Simulation summary

Compound, Symmetry, Method, N(E) within ~0.4 eV of EF [states/eV per atom]
IrPdZnSn, I-4m2, DFT (PBEsol), 0.355